Computed values

| Formula | System | Functional | Remark | Result |
|---|---|---|---|---|
| OH-terminated amorphous HfO$_{2}$ (6.7 OH nm⁻²) | H2O adsorbed on a full inhibitor layer of benzotriazole (bound by benzotriazole + OH* → C6H4N3* + H2O; 4.2 per nm²), 1.19 nm² supercell | transition-state theory on rev-vdW-DF2//r2SCAN+rVV10 | r2SCAN+rVV10 missed its lab check on layers' densities and losses; one patch of a glass that a learned potential made | k$_{B}$ T² d ln k$_{des}$/dT for molecular desorption at 250 °C 0.82 eV; log10 of the molecular desorption rate constant in s⁻¹ at 150 °C 6.8; log10 of the molecular desorption rate constant in s⁻¹ at 250 °C 8.7; log10 of the molecular desorption rate constant in s⁻¹ at 350 °C 9.9; log10 of the molecular desorption rate constant in s⁻¹ at 450 °C 10.8 |
| amorphous MoO$_{3}$ with 4.1 OH/nm² (model of the native oxide on Mo) | H2 adsorbed on a full inhibitor layer of acetic acid (bound by AcOH + OH* → C2H3O2* + H2O; 4.1 per nm²), 1.46 nm² supercell | optB88-vdW//r2SCAN+rVV10 | r2SCAN+rVV10 missed its lab check on layers' densities and losses; one patch of a glass that a learned potential made; the reference surface relaxed to a lower form | molecular adsorption energy (negative if bound) -0.09 eV |